DFT results

When a neutral S atom on Si's site in clean Si(001)-(2×1) with a top layer of Ge (2.36 nm² surface cell) is calculated with RPBE//r2SCAN+rVV10 (remark: r2SCAN+rVV10 missed its lab check; its electronic state is in doubt; may include the trapping of the dopant's carrier; the dopant has lost some of that site's bonds), the E(layer 6) − E(layer 9) is -0.08 eV.